DD-PBE0 on HSE06 geometries run on Si, nearest-neighbor Te_Si–V_Si pair, charge +1, spin 1/2, about Cs symmetry, nucleus: Te with 3 Si at 2.59 to 2.60 Å, part of the defect, 3.74 Å from the atom with the most spin (remark: the isotropic part lacks core polarization) finished: isotropic ¹²⁵Te hyperfine coupling a = -132 MHz, axial ¹²⁵Te hyperfine coupling b (A∥ = a + 2b) = 4.54 MHz